a-SiO2 with a surface OH coverage of 4.1 per nm², reaction O-H* + SiH4 → O-SiH3* + H2, A = 1.45 nm² per cell / r²SCAN+rVV10 (remark: one patch of a glass that a learned potential made; the slab has a lower form) / qB(reacting Si, TS) from Bader charge analysis 2.89 e
β-Si3N4(0001) with 6.0 NH2 and 6.0 NH per nm², etch step (*N)SiF3 + HF(g) + HF(g) → *NH + HF(g) + SiF4(g) (HF breaking the last Si-N back bond, with a second HF as the proton's relay; once the site has reacted with 2 HF; the site also has a dative bond), 1.50 nm² cell / r²SCAN+rVV10 (remark: the reference surface relaxed to a lower form; the saddle covers only a later part of the step) / Bader charge of the reacting Si atom in the activated complex 3.33 e / Bader charge of the reacting N atom in the activated complex -2.33 e